Sc7WSi16 (P-1), close pair by DFT-r2SCAN → shortest W–W distance 3.633 angstrom